{"compound": "trigonal BiTh3Te2", "space_group": "P-3m1", "method": "r2SCAN+rVV10", "ΔHf [eV atom⁻¹]": -1.1}
{"compound": "Ti4Ir3", "space_group": "I4/mmm", "method": "r²SCAN", "ΔHf [eV atom⁻¹]": -0.8}
{"compound": "Cd4SeS3", "space_group": "I-42m", "system": "temperature: 300, grain: 50", "method": "r²SCAN", "lattice thermal conductivity κL in the c direction at 300 K from the phonon BTE with the r2SCAN functional [W/m-K]": 8.58, "ratio of polycrystalline to single-crystal lattice thermal conductivity for 50 nm grains at 300 K in r2SCAN [%]": 30}
{"compound": "hexagonal WTeSe", "space_group": "P63mc", "method": "r2SCAN+rVV10", "calculated Eg (direct) [eV]": 1.39}
{"compound": "monoclinic Cd2TeO5", "space_group": "C2/c", "method": "r²SCAN", "atomic volume [Å³ per atom]": 13}
{"compound": "rhombohedral MgHf3S6", "space_group": "R-3", "method": "r2SCAN+rVV10", "shear elastic modulus [GPa]": 42, "Young modulus [GPa]": 104}
{"compound": "monoclinic CuMg4O5", "space_group": "C2", "method": "r2SCAN+U", "atomic volume [Å³ per atom]": 9}
{"compound": "hexagonal Ba3CaTe2S3", "space_group": "P63/m", "method": "HSE", "calculated energy gap [eV]": 0.9}
{"compound": "tetragonal ordered Li2Cd0.5Zn0.5S2", "space_group": "P-42m", "method": "r2SCANh", "atomic volume [Å³ per atom]": 18}
{"compound": "(100) tetragonal Cd5OS4 surface", "space_group": "I-4m2", "method": "r²SCAN", "surface energy per unit area [J m⁻²]": 0.5}
{"compound": "(101) orthorhombic CsRbLuGaO4 surface", "space_group": "Pca21", "method": "r²SCAN", "surface energy per unit area [J m⁻²]": 0.8}
{"compound": "Tl2SrTe2", "space_group": "P-3m1", "system": "(0001) surface", "method": "r2SCAN+rVV10", "surface energy per unit area [J m⁻²]": 0.2}
{"compound": "cubic BeIn2S4", "space_group": "Fd-3m", "method": "r2SCAN+rVV10", "density ρ [g/cm3]": 4.43, "energy above the convex hull of competing phases [meV/atom]": 76, "atomization energy per atom [eV atom⁻¹]": 3.90}
{"compound": "TaNb2Mo3", "space_group": "P-3m1", "system": "(12-32) surface", "method": "r²SCAN", "surface energy per unit area [J m⁻²]": 3.1}
{"compound": "tetragonal Mg4HfN4", "space_group": "I-4", "method": "r²SCAN", "shear elastic modulus [GPa]": 29, "Young modulus [GPa]": 78}
{"compound": "tetragonal Na3SnBi2", "space_group": "P4/mmm", "method": "r2SCAN+rVV10", "magnetic moment [μB per atom]": 0.0}
{"compound": "hexagonal LiMg6B2", "space_group": "P-6m2", "method": "GGA-PBEsol", "shear elastic modulus [GPa]": 31, "Young modulus [GPa]": 77}
{"compound": "rhombohedral Sr3SnS4", "space_group": "R3m", "method": "HSE", "calculated energy gap [eV]": 1.6}
{"compound": "cubic K3Ga3Sn12Ge8", "space_group": "Pm-3n", "method": "r²SCAN", "ΔHf [eV atom⁻¹]": -0.1}
{"compound": "tetragonal TaCo4Ga3", "space_group": "P4/mmm", "method": "r2SCAN, with independent particles", "extinction coefficient k of the film at 193 nm": 2.32, "Re(ñ) of the film at 193 nm": 1.97, "thickness needed to block 193 nm light to OD 3 [nm]": 45}
{"compound": "(111) cubic Zr6Al2N surface", "space_group": "Fm-3m", "method": "r²SCAN", "surface energy per unit area [J m⁻²]": 1.7}
{"compound": "KInSe", "space_group": "Pmn21", "system": "gap: HSE06, wavelength: 589, thickness: 500", "method": "r2SCAN+rVV10 with independent particles and HSE06's gap", "spread of the absorption onset energy E_onset between polarisations [eV]": 0.54, "optical absorption coefficient α at 589 nm [per μm]": 5.52, "theoretical maximum solar cell efficiency for a film 500 nm thick [%]": 26.6, "ion-clamped dielectric constant within the independent-particle approximation (IPA)": 6.65}
{"compound": "monoclinic SrFe2O4", "space_group": "P21", "method": "r²SCAN", "density ρ [g/cm3]": 4.26, "energy above the convex hull of competing phases [meV/atom]": 8, "atomization energy per atom [eV atom⁻¹]": 5.37}
{"compound": "monoclinic Nd7Mn9O28", "space_group": "Pm", "method": "r²SCAN", "atomic volume [Å³ per atom]": 12}